crystal & method & remark & result & measured \\
\hline
hexagonal Nb$_3$S$_4$ (10$\bar{1}$0) deposited on orthorhombic Si$_2$N$_2$O (110) & r2SCAN+rVV10 & this method failed a lab check: work of separation & work of separation 1.47 J/m² & - \\
α-FeSi2 on Si(110) & r2SCAN with HSE06 band edges & this method failed its lab check & barrier height Φ$_{Bn}$ 0.52 eV; barrier height Φ$_{Bp}$ 0.59 eV & FeSi2 on Si: Schottky barrier for electrons = 0.98 eV ((111) face, laterally homogeneous, image-force corrected, I/V) \\
1L SnSe$_2$ on a Rh (111) electrode & r2SCAN+rVV10 with HSE06 band edges & the sheet didn't stay whole; this method failed a lab check: a barrier's change between two contacts, against spectra & barrier height Φ$_{Bn}$ 0.079 eV; barrier height Φ$_{Bp}$ 1.356 eV & - \\
tetragonal Cu$_2$ZnSiTe$_4$ (110) on tetragonal BaTiO$_3$ (100) & r2SCAN+rVV10 with HSE06 band edges & - & E$_v$(Cu$_2$ZnSiTe$_4$) - E$_v$(BaTiO$_3$) 2.80 eV; E$_c$(Cu$_2$ZnSiTe$_4$) - E$_c$(BaTiO$_3$) 0.39 eV & - \\
tetragonal ZnSnAs$_2$ (110) on tetragonal ZnSnP$_2$ (110) & r2SCAN+rVV10 with HSE06 band edges & not checked against measurements & E$_v$(ZnSnAs$_2$) - E$_v$(ZnSnP$_2$) 0.47 eV; E$_c$(ZnSnAs$_2$) - E$_c$(ZnSnP$_2$) -0.61 eV & - \\
tetragonal WSi$_2$ (001)/SnSe (010) (Cmcm) & r2SCAN+rVV10 with HSE06 band edges & this method failed a lab check: a barrier's change between two metals on one substrate & barrier height Φ$_{Bn}$ -0.08 eV; barrier height Φ$_{Bp}$ 0.57 eV & - \\
Co (0001) coating on BaSO$_4$ (001) (baryte type) & r2SCAN+rVV10 & - & interfacial spacing d 2.25 Å & - \\
cubic HfW$_2$ (100)/orthorhombic BaCO$_3$ (101) & r2SCAN+rVV10 with HSE06 band edges & this method failed a lab check: a barrier's change between two metals on one substrate & barrier height Φ$_{Bn}$ 2.25 eV; barrier height Φ$_{Bp}$ 4.02 eV & - \\
Ir(111) on YF3(111) (β-YF3 structure) & r2SCAN+rVV10 & - & interfacial spacing d 2.09 Å & - \\
MoSSe/GaGeTe bilayer & r2SCAN+rVV10 & - & binding energy per unit area 15.03 meV Å⁻²; vdW gap width 3.684 Å; interface dipole potential step 0.074 eV & - \\
Mo$_3$S$_4$ deposited on 4H-SiC (000$\bar{1}$) & r2SCAN with HSE06 band edges & this method failed its lab check & barrier height Φ$_{Bn}$ 1.59 eV; barrier height Φ$_{Bp}$ 1.55 eV & - \\
hexagonal C (0001)/hexagonal CdS (0001)A & r2SCAN+rVV10 with HSE06 band edges & this method failed a lab check: a barrier's change between two metals on one substrate & barrier height Φ$_{Bn}$ 0.77 eV; barrier height Φ$_{Bp}$ 1.42 eV & - \\
RuAl (110) coating on MoSi-terminated Mo$_5$Si$_3$ (110) (W5Si3 type) & r2SCAN+rVV10 & - & work of separation 4.58 J/m²; work of adhesion W$_{ad}$ (at most 2γ_metal) 4.58 J/m²; wetting angle θ 46 °; interfacial spacing d 1.90 Å & - \\
Re on InGaAs2(110) & r2SCAN with HSE06 band edges & this method failed a lab check: a barrier's change between two contacts on one III–V crystal; this method failed a lab check: a barrier's change between two nitrides or other such compounds on Si or Ge & barrier height Φ$_{Bn}$ -0.30 eV; barrier height Φ$_{Bp}$ 0.82 eV & - \\
Fm-3m NdSe(100) on F-43m NiMnSb(100) & r2SCAN+rVV10 & - & work of separation 2.74 J/m²; smallest cross-interface atomic separation 2.29 Å; work function of NdSe minus that of NiMnSb -1.17 eV & - \\
Al0.1875Ga0.8125N/In0.125Ga0.875N on GaN(0001) & HSE06 with spin–orbit coupling & - & E$_c$(In$_{0.125}$Ga$_{0.875}$N) - E$_c$(Al$_{0.1875}$Ga$_{0.8125}$N) -0.547 eV; calculated bandgap of Al$_{0.1875}$Ga$_{0.8125}$N 3.572 eV; calculated bandgap of In$_{0.125}$Ga$_{0.875}$N 2.746 eV & - \\
amorphous Sc0.6Mg0.4O1.3 on InGaSb2 & r²SCAN & a learned potential made the glass; this method failed its lab check & insulator density 3.403 g/cm^3; optical permittivity of the dielectric 3.700 & - \\
Pnnm CuSe2(101) on P4/nmm PrSF(001) & r2SCAN+rVV10 & - & smallest cross-interface atomic separation 3.20 Å; interfacial dipole energy -0.22 eV & - \\
cubic BaO (100) deposited on tetragonal BaSrTi$_2$O$_6$ (110) [perovskite (100)] & r2SCAN+rVV10 & - & work of separation 3.03 J/m²; smallest cross-interface atomic separation 1.96 Å; interfacial dipole energy -2.99 eV & - \\
Cu2As on Ge(111) & r²SCAN & - & interfacial energy σ 0.12 J/m² & - \\
Nb (110) coating on Li$_2$O (111) (antifluorite type) & r2SCAN+rVV10 & this method failed a lab check: a work of adhesion's change between two substrates & work of separation 0.79 J/m²; work of adhesion W$_{ad}$ (at most 2γ_metal) 0.79 J/m²; wetting angle θ 133 ° & - \\
CoSi$_2$ deposited on Si (111), with interfacial In & r²SCAN & - & interfacial energy σ 0.87 J/m² & - \\
P63/mmc Ti2AlN(0001) on C2/m As2Te3(100) & r2SCAN+rVV10 with HSE06 band edges & this method failed a lab check: a barrier's change between two metals on one substrate & barrier height Φ$_{Bn}$ 0.24 eV; barrier height Φ$_{Bp}$ 0.42 eV & - \\
Fm-3m Fe3Si(110) on P-4m2 AlGaAs2(100) [zincblende (110)] & r2SCAN+rVV10 with HSE06 band edges & this method failed a lab check: a barrier's change between two metals on one substrate & barrier height Φ$_{Bn}$ 0.50 eV; barrier height Φ$_{Bp}$ 1.25 eV & - \\